Computed values

[optB88-vdW//rev-vdW-DF2] surface reaction hfac(ads) + N₂H₄(ads) → Hhfac(ads) + NH₂NH(ads) on Ru(0001), Hhfac: hexafluoroacetylacetone (enol), hfac: hexafluoroacetylacetonate (remark: the same calculation in rev-vdW-DF2 missed its lab check; a lower minimum lies just before the saddle): activation barrier from the separately adsorbed reactants = 0.27 eV
[RPBE//rev-vdW-DF2] the reaction MoF6* + B* → MoF5* + BF* on Mo(110) precovered with 23.2 B per nm², 1.12 nm² cell (remark: only an estimate, as no saddle converged; the top lies below the separated reactants or products): activation barrier from the separately adsorbed reactants = -0.41 eV